Calculated properties

alpha-Al$_{2}$O$_{3}$, Mg atom occupying an Al lattice site neighboring a N atom occupying an O lattice site (Mg$_{Al}$–N$_{O}$), charge +1, spin 1/2, about C1 symmetry, nucleus: Al with 5 O at 1.85 to 1.97 Å and 1 N at 1.93 Å, 1.93 Å from the atom with the most spin
functional: r²SCAN on HSE06 geometries
remark: the isotropic part lacks core polarization
isotropic ²⁷Al hyperfine coupling a: -24.5 MHz
axial ²⁷Al hyperfine coupling b (A∥ = a + 2b): 0.78 MHz